amorphous InGaZnO4 of low density (4.75 g/cm³), In atom (neighbours O at 2.05, 2.10 and 2.18 Å; H at 1.70 Å; nearest metal Zn at 2.99 Å; 1.7 Å from the defect) at an O vacancy holding two H (charge 0; as two H on metals; the missing O was bonded to 2 In and 1 Ga; nearest metals Ga at 1.9 Å, In at 2.3 Å, In at 2.3 Å, In at 3.5 Å and Zn at 4.0 Å) by r2SCAN ΔSCF (remark: not checked against measurements; a learned potential made the glass) => XPS chemical shift ΔEb of the In 3d level relative to its mean in the defect-free film 0.03 eV